Calculated properties

Compound  Space group  System  Functional  Result  experimental value
Co2RhSn  F-43m, cubic  -  r²SCAN  D_calc 10.08 g/cm³; E_compound − E_competing phases 204 meV/atom; energy of cohesion 4.58 eV/atom; density of states at the Fermi energy 0.75 per eV per atom  -
Rb2CdO2  Pbcn, orthorhombic  -  r2SCAN+rVV10  D_calc 5.06 g/cm³; E_compound − E_competing phases -20 meV/atom; energy of cohesion 3.03 eV/atom  -
hcp Ni  P63/mmc  -  r²SCAN  D_calc 9.24 g/cm³; energy of cohesion 4.61 eV/atom; density of states at the Fermi energy 1.534 per eV per atom  Ni (Fm-3m): density = 8.9 g/cm³ (fibre), cohesive energy = 431 kJ/mol
monoclinic ZnWO4  -  -  GGA-PBE  D_calc 7.61 g/cm³; E_compound − E_competing phases -9 meV/atom; energy of cohesion 5.59 eV/atom  density = 7.87 g/cm³
DyZnSb2  P4/nmm, tetragonal  -  r²SCAN  D_calc 8.01 g/cm³; E_compound − E_competing phases 159 meV/atom; density of states at the Fermi energy 0.41 per eV per atom  -
Ag2NiCoF6  P2_1/c, monoclinic  -  GGA-PBE  D_calc 5.77 g/cm³; E_compound − E_competing phases 21 meV/atom; energy of cohesion 3.58 eV/atom  -
Sr2AsI  R-3m  -  r²SCAN  D_calc 4.33 g/cm³; E_compound − E_competing phases -60 meV/atom; energy of cohesion 3.63 eV/atom  -
GeSb2O6  P312  -  r2SCAN+rVV10  D_calc 6.21 g/cm³; E_compound − E_competing phases 100 meV/atom; energy of cohesion 4.55 eV/atom  -
Nb2GeC MAX phase  -  -  GGA-PBE  D_calc 7.76 g/cm³; E_compound − E_competing phases -19 meV/atom; energy of cohesion 6.95 eV/atom; density of states at the Fermi energy 0.43 per eV per atom  density = 7.7 g/cm³ (theoretical density from lattice parameters)
Rb2CoI4  Fd-3m, cubic  -  r2SCAN+U  D_calc 3.72 g/cm³; E_compound − E_competing phases 78 meV/atom  Rb2CoI4 (Sr2GeS4 type, P21/m): density = 4.02 g/cm³ (single crystal, measured density)
stannite Cu2ZnGeSe4  -  -  r²SCAN  D_calc 5.54 g/cm³; E_compound − E_competing phases 8 meV/atom; energy of cohesion 3.34 eV/atom  density = 5.54 g/cm³ (tetragonal stannite, calculated from X-ray cell)
KCN  Pmmn, orthorhombic  -  r²SCAN  D_calc 1.60 g/cm³; energy of cohesion 4.79 eV/atom  KCN (Fm-3m): density = 1.56 g/cm³ (given as specific gravity)
SrBeB2C  Pnma, orthorhombic  -  r²SCAN  D_calc 3.97 g/cm³; E_compound − E_competing phases 112 meV/atom; energy of cohesion 5.37 eV/atom  -
beta-V2O5  -  -  r2SCAN+rVV10  D_calc 3.87 g/cm³; energy of cohesion 5.94 eV/atom  V2O5 (orthorhombic, Pmmn): density = 3.35 g/cm³, cohesive energy = 5.629 eV per atom (atomization energy at 0 K)
Rb4NaTlO4  P2_12_12, orthorhombic  -  r²SCAN  D_calc 4.87 g/cm³; energy of cohesion 2.98 eV/atom  -
NbW2O3  P4/mmm  -  r²SCAN  D_calc 11.83 g/cm³; E_compound − E_competing phases 456 meV/atom; energy of cohesion 6.64 eV/atom; density of states at the Fermi energy 0.64 per eV per atom  -
HgCdO2  R-3m, rhombohedral  -  r²SCAN  D_calc 8.71 g/cm³  -
Tl4SnTe2Se  I4/mcm, tetragonal  -  GGA-PBE  D_calc 8.27 g/cm³; E_compound − E_competing phases 49 meV/atom; energy of cohesion 2.62 eV/atom; density of states at the Fermi energy 0.012 per eV per atom  -
CuBe2AlSe4  I-42m  -  r²SCAN  D_calc 4.55 g/cm³; E_compound − E_competing phases 25 meV/atom; energy of cohesion 3.97 eV/atom  -
PdTeS  Pca2_1, orthorhombic  -  r2SCAN+rVV10  D_calc 6.38 g/cm³; E_compound − E_competing phases 52 meV/atom; energy of cohesion 3.64 eV/atom  -
Cs2ZrF6  Fm-3m  -  r²SCAN  D_calc 3.97 g/cm³; energy of cohesion 5.03 eV/atom  -
RbNaCu2Se4  P4/m  -  r²SCAN  D_calc 4.56 g/cm³; E_compound − E_competing phases 49 meV/atom  -
CuZnPS4  I-4, tetragonal  -  r2SCAN+rVV10  D_calc 3.50 g/cm³; E_compound − E_competing phases -16 meV/atom; energy of cohesion 3.61 eV/atom  -
Tm5Al2Sb  Fmmm  -  r²SCAN  D_calc 8.36 g/cm³; E_compound − E_competing phases 8 meV/atom; density of states at the Fermi energy 0.63 per eV per atom  -
Li2CrO2  Immm, orthorhombic  -  r²SCAN  D_calc 3.26 g/cm³; E_compound − E_competing phases 61 meV/atom; energy of cohesion 4.49 eV/atom  -
MgAl2SiAs4  Pmn21  -  r²SCAN  D_calc 3.64 g/cm³; E_compound − E_competing phases 9 meV/atom; energy of cohesion 3.65 eV/atom  -
CaMn2As2  P-3m1, trigonal  -  r2SCAN+rVV10  D_calc 4.69 g/cm³; E_compound − E_competing phases -164 meV/atom; energy of cohesion 3.96 eV/atom  -
serpentine Co3Si2O5(OH)4  P31m, trigonal  -  r²SCAN  D_calc 3.51 g/cm³; E_compound − E_competing phases 15 meV/atom; energy of cohesion 4.98 eV/atom  -
CuSeO4·H2O  P-1  -  r²SCAN  D_calc 3.86 g/cm³; E_compound − E_competing phases -17 meV/atom; energy of cohesion 3.64 eV/atom  -
Tl2CdSe2  Ibam, orthorhombic  -  r2SCAN+rVV10  D_calc 7.44 g/cm³; E_compound − E_competing phases 56 meV/atom; energy of cohesion 2.78 eV/atom  -
Ni5SnAsP3  Cmc2_1, orthorhombic  spin-unpolarized  r²SCAN  D_calc 7.08 g/cm³; energy of cohesion 4.34 eV/atom; density of states at the Fermi energy 0.328 per eV per atom  -
CuCr2S4  Cm, monoclinic  -  GGA-PBE  D_calc 4.30 g/cm³; E_compound − E_competing phases 222 meV/atom; energy of cohesion 3.85 eV/atom; density of states at the Fermi energy 0.28 per eV per atom  -